Calculated properties

Zn(IO3)Cl in R3, wavelength: 532; at 532 nm, r2SCAN carried to HSE06's gap by Miller's rule; largest phase-matchable effective SHG coefficient at 532 nm 0.00 pm/V; phase-matched figure of merit d_eff²/n³ at 532 nm 0.00 pm²/V²; orientationally averaged second-order non-linear coefficient d for a 532 nm pump 4.56 pm/V; max. d_SHG (all polarizations parallel, λ = 532 nm) 6.70 pm/V